Simulation summary

SiH2I2 on 1 ML CH3-capped Si(111) (one CH3 atop each top Si), coverage 0.87 × 10¹⁴ cm⁻², molecular state / r2SCAN+rVV10 / surface distortion energy: 0.00 eV / E_def(adsorbate): 0.00 eV / interaction energy of the deformed adsorbate and surface: -0.35 eV / nonlocal dispersion contribution to the adsorption energy: -0.25 eV / ΔZPE of adsorption: 0.01 eV / ω_max of the adsorbate (harmonic): 2261 cm-1
a single Cu adatom on Ru(0001) under 1.5% of biaxial compression / transition-state theory on PBEsol with r2SCAN+rVV10's prefactor (remark: not checked against measurements) / adatom hop rate per path along the easy diffusion direction at 25 °C: 2.1e+10 s⁻¹ / adatom hop rate per path along the easy diffusion direction at 100 °C: 5.2e+10 s⁻¹
OH-terminated a-WO3 (4.1 OH/nm²) as a model for tungsten native oxide, reaction O-H* + Ru(tmm)(CO)3 → O-Ru(CO)3(tmm·H)* (Ru(tmm)(CO)3 = tricarbonyl(trimethylenemethane)ruthenium) at a full inhibitor layer of (dimethylamino)trimethylsilane (bound by SiMe3(NMe2) + H* → SiC3H9* + C2H7N; 2.7 per nm²), 1.46 nm² supercell, gas pressure 10 Pa / transition-state theory on r2SCAN+rVV10 (remark: not checked against measurements; a higher saddle may lie on the way; one patch of a glass that a learned potential made; with estimated vibrations) / Arrhenius activation energy for reaction from the adsorbed state (250 °C): 2.79 eV / log10 of the prefactor of the reaction from the adsorbed state in s⁻¹ at 250 °C: 13.0 / log10 of the rate constant from the adsorbed state in s⁻¹ at 250 °C: -13.8 / log10 of the backward rate constant (s⁻¹) at 250 °C: 12.0 / log₁₀ of the forward reaction rate per surface site (s⁻¹) at 250 °C, back reaction ignored: -23.7
C at the coincidence interface of Cu(111) with β-Si3N4(0001), most stable site, one solute atom per 0.50 nm², matched at 9:1 surface cells, rotated by 0°, Si3N4 strained by -0.3% and -0.3% / r²SCAN (remark: an idealized interface, with no sites tried inside the Si3N4) / d_min(C-Si) at the C solute: 1.89 Å / d_min(C-Cu) at the C solute: 1.95 Å / Bader charge of the C solute: -1.48 e / Hirshfeld magnetic moment of the C solute: 0.00 μB / Voronoi cell volume of the C solute: 9.1 Å³
amorphous In-Ga-Zn oxide (In:Ga:Zn = 1:3:6), Zn atom (neighbours O at 1.83, 1.85 and 1.91 Å; nearest metal Zn at 3.07 Å; 2.56 Å from the defect) at an O vacancy (charge +2; the missing O was bonded to 1 Ga and 3 Zn; nearest metals Zn at 2.2 Å, Ga at 2.5 Å, Zn at 2.6 Å, Zn at 2.7 Å and Zn at 3.4 Å) / r²SCAN (remark: not checked against measurements; a learned potential made the glass; without the cell's charged background, about 0.2 eV higher per unit of positive charge; with the core hole its sign may differ) / Zn 1s binding energy shift without final-state effects, relative to the Zn average in the defect-free film: 0.82 eV / ΔE_B(Zn 1s, initial state) with respect to the same site in the defect-free cell: 1.04 eV
PF5 on the (101) face of low-cristobalite SiO2 bearing 4.9 single silanol groups per nm², coverage 0.61 × 10¹⁴ cm⁻², molecular state / r2SCAN+rVV10 (remark: at best metastable, as a reacted form is lower in r2SCAN+rVV10) / surface distortion energy: 0.26 eV / E_def(adsorbate): 0.75 eV / interaction energy of the deformed adsorbate and surface: -1.61 eV / nonlocal dispersion contribution to the adsorption energy: -0.20 eV / ΔZPE of adsorption: 0.03 eV / ω_max of the adsorbate (harmonic): 905 cm-1
gadolinium-doped Hf0.5Zr0.5O2 in the polar Pca2_1 phase, Gd on 6.25% of cation sites with compensating V_O on 1.56% of O sites, (001) thin film under -2% biaxial strain, one quasirandom Hf15Zr15Gd2O63 supercell / r²SCAN (remark: not checked against measurements) / mean static dielectric constant at fixed strain: 22.3 / ε_zz^S (static, z along the film normal): 25.0 / tr(ε_∞)/3: 4.83 / static dielectric constant along the long a axis at fixed strain: 19.2 / ε_22(0), electronic plus ionic, at fixed strain: 22.8 / ε_cc(0) at fixed strain, c being the polar axis: 25.0
wurtzite AlN with Ca on 4.17% of the cation sites and Si on 4.17% of the cation sites, stress-free, one quasi-random Al44Ca2Si2N48 cell, single domain / r2SCAN+rVV10 (remark: not checked against measurements) / piezoelectric coefficient e33: 1.49 C/m² / piezoelectric coefficient e31: -0.58 C/m² / piezoelectric coefficient e15: -0.34 C/m² / effective piezoelectric stress coefficient e31,f of a clamped film: -1.03 C/m²
splitting of surface-bound CH3CH2CH2CH3 into surface-bound CH3CH2CH2CH2 and one hydrogen adatom on the molybdenum/silicon-terminated (110) face of tetragonal MoSi2 / harmonic transition-state theory on RPBE//rev-vdW-DF2 / log10(k_rev/s⁻¹) at 300 °C, per site at unit coverages: 6.9 / log10 of the reactive sticking probability at 300 °C: -15.8
OH* on diamond(100)-2×1 with singly H-terminated dimer atoms, coverage 0.99 per nm², reacted: OH2 (with H from the surface, unbound) / rev-vdW-DF2//r2SCAN+rVV10 (remark: not checked against measurements) / reactive adsorption energy relative to the gas-phase molecule (negative = exothermic): -1.12 eV
the gas-phase reaction Hacac → CH3C(OH)CHCO + CH3, Hacac: acetylacetone (enol) / RPBE//PBE0-D3(BJ) / enthalpy change for the reaction at 298 K: 333.6 kJ/mol
a free-standing (11-20) film of 10 cation layers cut from wurtzite (P63mc) ZnO, with 1 × (O replaced by NH) on each face per 29 Å² cell / r2SCAN+rVV10 (remark: the same calculation in HSE06 missed its lab check; sensitive to the arrangement of H; the k-mesh can miss a band edge) / mean bulk-based ionization potential (IP) of the top and bottom surfaces: 5.41 eV
O vacancy near the interface of SiO2 on the polar faces of GaN, 3.0 Å into the amorphous SiO2 from interface 1, the Ga face, (0001), of GaN against SiO2, total charge 0, reaction: Si-Si + H2 → Si-H + H-Si / HSE (remark: one path at one site in one model; may include a change elsewhere in the stack; not checked against measurements) / initial-state energy relative to the isolated neutral site and gas-phase H2: 0.11 eV / saddle-point energy relative to the neutral site and H2 at infinite separation: 2.75 eV / final-state energy relative to the isolated neutral site and gas-phase H2: 0.02 eV
amorphous In-Ga-Zn oxide (In:Ga:Zn = 3:1:2), Zn atom (neighbours O at 1.91, 2.01 and 2.05 Å; H at 1.67 Å; nearest metal Zn at 2.66 Å; 1.67 Å from the defect) at an O vacancy holding one H (charge -1; as H on metal; the missing O was bonded to 2 In and 2 Zn; nearest metals In at 1.3 Å, In at 1.7 Å, In at 2.8 Å, Zn at 3.8 Å and Ga at 3.8 Å) / r2SCAN ΔSCF (remark: not checked against measurements; a learned potential made the glass; metals trap two of the electrons, and in HSE06 such forms are almost never as stable as charge +1; without the cell's charged background, about 0.2 eV higher per unit of positive charge) / core-electron binding energy shift ΔCEBE of Zn 2p from the Zn mean in the defect-free film: 0.14 eV
CNH* → CN* + H* on Al/Ni-terminated NiAl(110) / harmonic transition-state theory on RPBE//rev-vdW-DF2 / log10 of the rate constant of the forward reaction in s⁻¹ at 200 °C: 5.1 / log10 of the rate constant of the forward reaction in s⁻¹ at 300 °C: 6.6 / log10 of the rate constant of the forward reaction in s⁻¹ at 400 °C: 7.6 / log10(k_rev/s⁻¹) at 300 °C, per site at unit coverages: 4.1
polar orthorhombic (Pca21) ZrO2 with La on 12.5% of the cation sites and Nb on 12.5% of the cation sites, stress-free, one quasi-random Zr24La4Nb4O64 cell, single domain, axis 1 the long one and 3 along the polarization as counted from fluorite / LDA (remark: not checked against measurements) / piezoelectric coefficient e33: -1.84 C/m² / piezoelectric coefficient e31: -2.04 C/m² / piezoelectric coefficient e32: -1.92 C/m² / piezoelectric coefficient e15: -0.19 C/m² / piezoelectric coefficient e24: 1.20 C/m²
a-Si3N4 with 4.3 NH2/nm² and 4.3 NH/nm², dicarbonyl(cyclopentadienyl)(ethyl)ruthenium adsorbed on a full inhibitor layer of acetic acid (bound by AcOH + NH2* → C2H3O2* + NH3; 4.3 per nm²), less one molecule per cell,, slab cell with a surface area of 1.16 nm² / rev-vdW-DF2//r2SCAN+rVV10 (remark: not checked against measurements; one patch of a glass that a learned potential made; the slab has a lower form) / molecular adsorption energy, E(surface + molecule) − E(surface) − E(molecule): -0.72 eV
gaseous Mo(CO), name: carbonylmolybdenum / CCSD(T)//ωB97X-D3(BJ) (remark: not checked against measurements; a ground state's spin is unsure) / adiabatic electron affinity (EA_a): 1.03 eV / vertical electron detachment energy of the anion: 1.03 eV
bcc Mo Σ19 (116)[1-10] symmetric tilt grain boundary containing Ru, A = 0.61 nm² per solute / RPBE (remark: only its sign in r2SCAN was checked against measurements) / Rice-Wang change in work of separation per solute atom, solute left in its as-cleaved position (negative if embrittling): 0.04 eV
bond scission of adsorbed CH3CHCH2 that gives CH3CHCH* and H* on rhodium (211) / rev-vdW-DF2 (remark: this method missed its lab check) / energy barrier for the surface reaction from the adsorbed initial state: 0.45 eV / TS energy vs. gas-phase reactant: -1.23 eV
polar o-phase (Pca21) Hf0.5Zr0.5O2 (111) film with 4 layers of metal ions and vacuum on both sides, polar c axis, layer-by-layer Hf/Zr ordering, no adsorbates / PBEsol on r2SCAN+rVV10 geometries (remark: not checked against measurements) / parent-crystal ΔE vs. bulk monoclinic (P21/c): 55.2 meV per cation / E_vac at the face with positive polarisation charge referenced to E_vac at the face with negative polarisation charge: -1.38 eV
breakdown of COH already adsorbed on Co/Si-terminated CoSi(100) into OH* and adsorbed C / optB88-vdW//rev-vdW-DF2 (remark: not checked against measurements; the surface itself rearranges) / reaction energy E_rxn, non-interacting separate adsorbates: -0.51 eV
GaMe3 adsorbed on Ge(100)-(2×1), with one Cl on each dimer atom, coverage 0.78 per nm², reacted: split into GaC2H6Cl (with Cl from the surface, unbound) and CH3 (on Ge), 1 Ga-C bond opened / ωB97M-V//r2SCAN+rVV10 (remark: not checked against measurements; other products may be lower) / reactive adsorption energy relative to the gas-phase molecule (negative = exothermic): -1.67 eV
zinc-blende GaAs [F-43m], As vacancy (V_{As}), N↑ − N↓ equivalent to 1 μB at q = 0 and 0 μB at q = -1 / DD-r2SCAN (remark: one charge is never the lowest (negative U); one vibration describes it poorly; from an extrapolated curve; such values missed their lab check) / S (q = 0, from the q = -1 geometry): 51